DFT results

Q: What does TASK on r²SCAN geometries give for F-43m CdTe containing 4.5×10²⁰ cm⁻³ of As_Te defects (3.12% of Te sites) (neutral dopant repeated periodically, cell clamped at the dopant-free r2SCAN+rVV10 lattice, SO coupling ignored) (remark: the same calculation in HSE06 missed its lab check)?
A: The rise of the absorption edge is 0.160 eV, the optical effective mass of the holes is 0.634 m_e and the unscreened plasma energy is 0.991 eV.

Q: What does r²SCAN+rVV10 on rescaled PBEsol geometries give for the solute Ag on the (111) surface of cubic Co (cobalt metal) in #225 (unreconstructed stepped (332) slab, type-B close-packed step edge with a triangular microfacet, terraces 11.3 Å across, 7.3 Å of step per Ag atom) (remark: this method missed its lab check)?
A: The binding energy to the step (from its best terrace site to its best step site, positive if it gathers at steps) is 0.49 eV, the change in the step energy per length (on moving the Ag from the terrace to the step) is -66 meV/Å, the log10 of the ratio of its best step site's occupancy to its best terrace site's (dilute Boltzmann estimate at 25 °C) is 8.3, the log10 of the ratio of its best step site's occupancy to its best terrace site's (dilute Boltzmann estimate at 200 °C) is 5.3 and the log10 of the ratio of its best step site's occupancy to its best terrace site's (dilute Boltzmann estimate at 400 °C) is 3.7.

Q: What does HSE06-D3(BJ)//r²SCAN+rVV10 give for the etch step (*F)(*O)2(*OH)GaF2 → the surface without it + GaF3(g) (GaF3 leaving; once the site has reacted with 3 HF) on pristine β-Ga2O3(010) (A_cell = 1.37 nm²) (remark: not checked against measurements; it's only for a move to another site; the saddle may be that of another motion; the surface is metastable, as it has a lower form)?
A: The activation barrier is 1.86 eV and the reverse barrier (from the adsorbed products) is 1.12 eV.

Task: estimate the LC-ωPBE-D3(BJ)/SMD//B3LYP-D4 result for the aqueous cleavage of the Si-O bond of Si(OH)3-OH by acid hydrolysis with H3O⁺ (4 further explicit waters, etchant at 1 mol/L, associative path) (remark: this method missed its lab check; probably too high, as the hydronium must stay beside the bond).
Answer: Gibbs energy of the reactant complex relative to the separated reactants (25 °C) 31.4 kJ/mol, Gibbs energy of the intermediate relative to the separated reactants (adduct, 25 °C) 64.0 kJ/mol, Gibbs energy of the second transition state relative to the separated reactants (Si-O breaks and 2 H transfers, 25 °C) 70.2 kJ/mol and Gibbs energy of the product complex relative to the separated reactants (25 °C) 20.7 kJ/mol

Task: estimate the rev-vdW-DF2 result for an ordered monolayer of the thiol C12H10S (R-SH → RS* + H*, R = biphenyl-4-yl, H* on a surface anion) on bare rutile SnO2(110) (grafting density 3.11 molecules/nm², 2 per simulation cell) (remark: this kind of calculation missed its lab check; sensitive to the slab's thickness).
Answer: monolayer thickness (from the uncoated surface's top atom to the molecules', not counting H) 7.0 Å

Q: What does DFT (r2SCAN) give for Pd at the (10-11)[1-210] symmetric tilt grain boundary of hcp Ru (areal solute density 1/0.66 nm⁻²) (remark: not checked against measurements)?
A: The free-surface segregation energy from a substitutional site in bulk Ru (negative if bound) (solute at its most stable site on either fracture surface) is -1.13 eV.

Q: What does r²SCAN+rVV10 give for the reaction H2S(g) → S(surface) + H2(g) on (010)-oriented NiSi (Pnma axes, b shortest) with 0.9 sulfur atoms per square nanometer adsorbed on its previously bare surface (1.13 nm² slab cell) (remark: not checked against measurements; a rebuilt layer, which a real surface needn't reach; the starting surface has a lower form)?
A: The mean reaction energy (from zero up to this coverage) is -1.98 eV.

Task: estimate the PBEsol (partly with r²SCAN force constants) + T-matrix and Boltzmann transport result for a Ti substitutional on C (TiC) in zinc blende carborundum (charge state +1, 1 unpaired electron, off-center Ti, resembling a vacancy-interstitial pair, phonon-carrier scattering neglected, defect concentration 1×10²⁰ cm⁻³) (remark: the same calculation in r2SCAN missed its lab check on dopants that give free carriers; the defect's scattering is probably a little low; leaves out scattering by the defect's spin or reorientation; from a small supercell, whose images affect the defect strongly; sensitive to a small gap between the defect's levels).
Answer: mean phonon-defect scattering rate from the force-constant change alone (2 THz) 0.43 ns⁻¹, mean phonon-defect scattering rate from the force-constant change alone (3 THz) 2.8 ns⁻¹, mean phonon-defect scattering rate from the force-constant change alone (4 THz) 13 ns⁻¹, mean phonon-defect scattering rate from the force-constant change alone (6 THz) 230 ns⁻¹, mean phonon-defect scattering rate from the force-constant change alone (8 THz) 200 ns⁻¹ and mean phonon-defect scattering rate from the force-constant change alone (12 THz) 200 ns⁻¹

Q: What does r²SCAN + Kubo-Greenwood on PBEsol geometries give for randomly placed Ti atoms on Ir sites in cubic Ir (iridium) in #225 (mean over directions with stationary atoms, 5.8 defects for every 100 sites of the host lattice) (remark: spin-orbit coupling, which is left out, would probably raise it)?
A: The residual resistivity is 19.3 μΩ cm and the residual resistivity per defect concentration is 3.3 μΩ cm per % of sites.

Q: What does hybrid DFT (HSE06) give for a regular Ge-Ge bond with 2 added F atoms near the GeO2/Ge(001) interface (in the germanium, 1.1 Å away from interface 1) (remark: one site in one model; not checked against measurements)?
A: The binding energy (positive if bound) relative to 2 separate atoms of interstitial F 7.5 Å into the Ge (Fermi level at the VBM of Ge) is 2.73 eV, the binding energy (positive if bound) relative to 2 separate atoms of interstitial F 7.5 Å into the Ge (Fermi level at mid-gap of Ge) is 2.48 eV and the binding energy (positive if bound) relative to 2 separate atoms of interstitial F 7.5 Å into the Ge (Fermi level at the CBM of Ge) is 1.81 eV.

Q: What does DFT (r2SCAN) give for Fe on Ge's site in rutile GeO2 in P42/mnm?
A: The unpaired electrons (charge +1) is 3, the unpaired electrons (charge 0) is 2, the unpaired electrons (charge -1) is 5, the local moment on the Fe atom (charge +1, in its PAW sphere) is 2.48 μB, the local moment on the Fe atom (charge 0, in its PAW sphere) is 1.74 μB and the local moment on the Fe atom (charge -1, in its PAW sphere) is 4.16 μB.

Task: estimate the PBE0-D3(BJ)//ωB97X-D3(BJ) result for the gas-phase dissociation AsMe2(OSiMe3) → AsMe(OSiMe3) + CH3 (remark: not checked against measurements).
Answer: bond dissociation energy at 0 K 2.66 eV

Q: What does rev-vdW-DF2 give for a bilayer of BiTeI (I-Bi-Te from the bottom) on BiTeI (Te-Bi-I from the bottom) in AbC AcB stacking (bottom-up stacking notation, uppercase anions) (remark: not checked against measurements)?
A: The valence band maximum relative to the vacuum above is -5.694 eV and the conduction band minimum relative to the vacuum above is -4.284 eV.

Q: What does rev-vdW-DF2 give for the reaction Al(CH3)2Cl* → Al(CH3)Cl* + CH3* on Al-terminated RuAl(100) precovered with 1.9 chd per nm² (1.61 nm² cell, chd: 1,3-cyclohexadiene) (remark: this method missed its lab check on clean surfaces' barriers; the clean surface's cell may differ in width)?
A: The energy of the transition state less that on the clean surface, both relative to the gas is 0.04 eV.

Q: What does optB88-vdW//rev-vdW-DF2 give for atomic F adsorbed on Rh(100) (remark: the same calculation in rev-vdW-DF2 missed its lab check)?
A: The adsorption energy (negative if bound) is -4.02 eV and the formation energy (against HF(g) and H2(g)) is -0.22 eV.

Q: What does HSE06 ΔSCF on r²SCAN+rVV10 geometries give for an O atom (in C2H3O2; bonded to C; accepting an H bond from O) of reacted acetic acid (split into C2H3O2 (on Hf) and H (on O)) on clean amorphous HfO2 (adsorbed at an areal density of 0.84/nm²) (remark: not checked against measurements; one small patch, and a learned potential made the glass; other products may be lower)?
A: The core-level O 1s binding-energy shift (relative to O bonded to C in gaseous AcOH) is -1.26 eV.

Task: estimate the DFT (r2SCAN) result for regular Si-Si bond + 2 F, near the SiO2/Si0.5Ge0.5(001) interface (Si0.5Ge0.5 strained to Si) (distance from interface 1 into the Si0.5Ge0.5: 1.6 Å) (remark: one site in one model; one charge is only metastable; its depth differs with its charge; the same calculation in HSE06 missed its lab check).
Answer: transition level above valence band of Si0.5Ge0.5 (+1/0) -1.24 eV

Task: estimate the r²SCAN+rVV10 result for beryllium- and germanium-codoped wurtzite GaN, with 25% and 25% of cation sites occupied, respectively (fully relaxed, single Ga24Be12Ge12N48 SQS) (remark: not checked against measurements).
Answer: longitudinal sound speed along c at open circuit 8.62 km/s

Task: estimate the DD-PBE0 on HSE06 geometries result for an Y substitutional on Zr complexed with a F substitutional on O (YZr–FO) in m-zirconium oxide (charge +1, spin 1/2, on the O site with 3 Zr at a mean 2.09 Å, about C1 symmetry, nucleus: Zr with 7 O at 2.06 to 2.27 Å, 4.3 Å from the atom with the most spin).
Answer: quadrupole coupling eQVzz/h of ⁹¹Zr -32.9 MHz and net spin on the atom (in its Voronoi cell) 0.000 electrons

Task: estimate the r²SCAN+rVV10 result for the etch step (*Ge)2GeBr2 + Br(g) → (*Ge)GeBr3 + *Ge• (Br• breaking the Ge-Ge back bond; once the site has reacted with 1 Br2) on Ge(100)-(2×1):Br with one Br on each dimer atom (1.28 nm² slab cell) (remark: includes the strain of a crowded layer; one ligand starts as a bridge to another atom; other bonds change too).
Answer: length of the new Ge-Br bond in the product 2.33 Å

Q: What does hybrid DFT (HSE06) give for a Ge substitutional on Al complexed with a Be substitutional on Al (GeAl–BeAl) in wurtzite aluminium nitride in #186 (charge +1, spin 1/2, about C1 symmetry, nucleus: N with 4 Al at 1.89 to 1.90 Å, 2.89 Å from the atom with the most spin)?
A: The isotropic ¹⁴N hyperfine coupling a is 3.50 MHz, the axial ¹⁴N hyperfine coupling b (A∥ = a + 2b) is 2.58 MHz, the quadrupole coupling eQVzz/h of ¹⁴N is 0.22 MHz, the field-gradient asymmetry η is 0.46, the net spin on the atom (in its Voronoi cell) is 0.044 electrons and the net s spin on the atom (in its PAW sphere) is 0.002 electrons.

Task: estimate the DFT (r2SCAN) result for a Ga atom (bonded to 4 O; 3.72 Å from the defect) at an O vacancy (charge 0; the missing O was bonded to 1 In, 2 Ga and 1 Zn; nearest metals Ga at 1.5 Å, Zn at 1.8 Å, In at 2.3 Å, Ga at 2.8 Å and Zn at 3.1 Å) in amorphous oxide with a metal composition of In:Ga:Zn = 1:4:1 (remark: not checked against measurements; a learned potential made the glass; with the core hole its sign may differ).
Answer: initial-state Ga 1s binding-energy shift (relative to its element's mean in the defect-free film) -0.01 eV and initial-state Ga 1s binding-energy shift (relative to the same atom without the defect) 0.17 eV

Q: What does transition-state theory on RPBE//r²SCAN+rVV10 give for the reaction F* + H* → HF(g) (recombinative desorption) at facing atoms of two dimer rows (Ge-F and Sn-H) on Ge(001) 2×1 surface without co-adsorbates (in-plane supercell area 2.56 nm²) (remark: r2SCAN+rVV10 missed its lab check on barriers)?
A: The log10 of the rate constant of crossing the barrier in s⁻¹ (300 °C) is 2.7, the log10 of the rate constant of crossing the barrier in s⁻¹ (400 °C) is 4.2 and the log10 of the rate constant of crossing the barrier in s⁻¹ (500 °C) is 5.4.

Task: estimate the r²SCAN-D4//ωB97X-D3(BJ) result for the gas-phase ligand exchange ScCl3 + In(CH3)3 → Sc(CH3)Cl2 + In(CH3)2Cl (remark: not checked against measurements).
Answer: reaction enthalpy at 298 K 53.5 kJ/mol

Task: estimate the PBEsol (partly with r²SCAN force constants) + T-matrix and Boltzmann transport result for a Pb substitutional on Ga (PbGa) in rhombohedral ZnInGaO4 (IGZO) in #160 (ordered host, defect charge +1, carrier scattering of phonons omitted, direction-averaged) (remark: the same calculation in r2SCAN missed its lab check on dopants that give free carriers; the defect's scattering is probably a little low; the real, disordered material conducts heat much less well).
Answer: threshold defect concentration (lowering the lattice thermal conductivity at 300 K by 10%) 2.6e+19 cm⁻³ and threshold defect concentration (lowering the lattice thermal conductivity at 300 K by 50%) 5.7e+20 cm⁻³

Task: estimate the rev-vdW-DF2//r²SCAN+rVV10 result for the etch step (*N)SiF3 + HCl(g) → *NH + SiClF3(g) (HCl breaking the last Si-N back bond; once the site has reacted with 2 HF) on amorphous Si3N4 with 4.3 NH2 and 4.3 NH per nm² (at the Si that starts bonded to F at 1.57, F at 1.58, F at 1.59 and N at 1.68 Å, whose 1.68 Å bond breaks, 1.16 nm² cell) (remark: r2SCAN+rVV10 missed its lab check on barriers; a higher saddle may lie on the way; its edge-sharing tetrahedra may be unusually reactive; one patch of a glass that a learned potential made; one site of one small amorphous model; the reference surface relaxed to a lower form; the surface is metastable, as it has a lower form).
Answer: transition-state energy (relative to the separated reactants) 2.07 eV and reverse barrier (from the adsorbed products) 2.16 eV

Q: What does r²SCAN molecular dynamics give for the recoil ejection of F from the surface of rearranged form of fluorinated wurtzite ZnO(10-10), with F (PKA: outermost F, 2 F-Zn bonds to the surface, recoil energy 6.659 eV at polar angle 25° from the outward normal, random unblocked azimuth, 1.34 nm² cell, 0 K, single MD trajectory)?
A: The rise of the F (at 7.88 fs) is 0.57 Å, the rise of the F (at 15.56 fs) is 1.03 Å, the rise of the F (at 26.23 fs) is 1.56 Å, the rise of the F (at 39.03 fs) is 2.05 Å, the rise of the F (at 53.66 fs) is 2.52 Å and the rise of the F (at 71.94 fs) is 3.03 Å.

Task: estimate the DFT (r2SCAN) result for a recoiling N atom in hexagonal GaN (gallium(III) nitride) in #186 (WZ, PKA coordinated by 4 Ga, 192 atoms, 0 K, recoil ≈3° off a bond axis and toward that neighbor, 3° to a PKA→bonded neighbor vector, 71° to c, impact parameter b = 0.1 Å for Ga 1.9 Å downrange, single run, E_PKA = 29.7 eV) (remark: not checked against measurements).
Answer: potential energy over the perfect crystal's (at the trajectory's highest frame) 25.36 eV

Task: estimate the hybrid DFT (HSE06) result for a N substitutional on O complexed with an Al substitutional on Si (NO–AlSi) in α-quartz silicon dioxide (ground-state configuration in each charge state) (remark: the supercell may bias an open shell's anisotropy; not checked against measurements).
Answer: slope of the formation energy with tensile biaxial strain in the (001) plane (charge 0) -66 meV/%, slope of the formation energy with tensile strain under uniaxial stress along [100] (charge 0, minimum over orientations) -54 meV/% and slope of the formation energy with tensile strain under uniaxial stress along [100] (charge 0, maximum over orientations) -3 meV/%

Q: What does RPBE//rev-vdW-DF2 give for the reaction AlH2(acac)* → AlH(acac)* + H* on Al-terminated NiAl(100) (acac: acetylacetonate) (remark: this method puts whole depositions too far uphill; a bond is so stretched that an adsorbate may be little more than its pieces)?
A: The reaction energy (each species adsorbed separately) is -0.01 eV.

Task: estimate the r²SCAN+rVV10 result for substitutional Ta at the Mo site in a freestanding 2H-MoS2 monolayer under a compressive biaxial strain of 2% (remark: depends on the cell's size; such values missed their lab check).
Answer: transition level above valence band (+1/0) -0.27 eV, transition level below conduction band (+1/0) 2.30 eV and transition level relative to the vacuum level (+1/0) -6.37 eV

Task: estimate the ωB97X-D3(BJ) result for the homogeneous gas-phase silylation step SiF4 + SiHCl3 → SiCl3SiF3 + HF.
Answer: reaction entropy at 298 K and 1 bar -3.4 J/(mol K) and zero-point contribution to the reaction enthalpy -4.0 kJ/mol